First-principles data

- amorphous SiO2 with 4.1 OH per nm², Si atom (in Cl2Si; bonded to 2 Cl, and to O and Si of the surface) of reacted SiCl2 (inserted into a surface Si-O bond), coverage 0.69 per nm²: r2SCAN ΔSCF on r2SCAN+rVV10 geometries (remark: not checked against measurements; one small patch, and a learned potential made the glass; the surface is metastable, as it has a lower form; other products may be lower) Si 2p3/2 CLS relative to Si coordinated to 2 Cl in an isolated SiCl2 molecule -0.77 eV, initial-state part of BE(Si 2p3/2) − BE(2p3/2 of Si bonded to 2 Cl in SiCl2 gas) 0.62 eV, core-hole screening part of the Si 2p3/2 CLS relative to Si coordinated to 2 Cl in an isolated SiCl2 molecule -1.39 eV